We ran r2SCAN+rVV10 on a (0 1 0)-oriented Ba2CaB2N4 surface [C2/m] and found that its VBM depth below vacuum is 2.94 eV.

When Ga(OH)2F [P21/c] is calculated with DFT (r2SCAN), the vertical energy gap from the conduction band edge to the next band up is 2.43 eV, the minimum splitting between the top two valence bands near the VBM is 0.00 eV, the minimum eigenvalue of the hole effective-mass tensor is 8.50 m_0, the maximum eigenvalue of the hole effective-mass tensor is 20.87 m_0, the energy separation between the VBM and the opposite-spin valence band edge is 0.00 eV and the vertical energy spacing from the valence band edge to the next band below is 0.14 eV.

When Cs4BeGa3Ti3O12(AsO4) [P1] is calculated with DFT (r2SCAN), the bulk elastic modulus is 39 GPa.

When CaC4 [Cmcm] is calculated with DFT (r2SCAN), the mass density is 2.47 g/cm³, the formation energy with respect to competing phases is 175 meV per atom, the cohesive energy per atom is 6.47 eV atom⁻¹ and the DOS at EF is 0.09 per eV per atom.

We ran r2SCAN+rVV10 on CsLi2TlTiO4 [Pbam] and found that its heat of formation is -2.23 eV atom⁻¹.

We ran DFT (r2SCAN) on a (1 1 0)-oriented Nb3Ru surface [Fm-3m] and found that its surface energy per unit area is 2.55 J/m².

When Cs4Rb10Si4Te3F24 [R-3m] is calculated with DFT (r2SCAN), the magnetic moment per atom is 0.00 Bohr magnetons per atom.

When BiMgSbO6 [P-421m] is calculated with r2SCAN+rVV10, the magnetic moment per atom is 0.00 Bohr magnetons per atom.

We ran r2SCAN+rVV10 on a (0001)-oriented Li2CaMg2GeTe2 surface [R-3m] and found that its surface energy per unit area is 0.50 J/m².

When HgBeF4 [I41/amd] is calculated with DFT (r2SCAN), the modulus of elasticity in shear is 17 GPa and the Young's modulus is 46 GPa.

We ran DFT (r2SCAN) on Th2SnS5 [Pnma] and found that its modulus of elasticity in shear is 38 GPa and its Young's modulus is 97 GPa.

We ran hybrid DFT (HSE06) on Ba3PS [P3m1] and found that its calculated bandgap energy is 0.00 eV.

We ran r2SCAN+rVV10 on ZrCuSiAs-type LaZnAsO [P4/nmm] and found that its volume is 18.8 Å^3/atom.

When KHf2N3 [P-3m1] is calculated with DFT (r2SCAN), the mass density is 8.75 g/cm³, the formation energy with respect to competing phases is -135 meV per atom and the cohesive energy per atom is 6.27 eV atom⁻¹.

We ran DFT (r2SCAN) on LaOs2Ge2 [I4/mmm] and found that its modulus of elasticity in shear is 69 GPa and its Young's modulus is 177 GPa.

We ran DFT (r2SCAN) on Ti2CrOs3 [P-3m1] and found that its magnetic moment per atom is 0.00 Bohr magnetons per atom.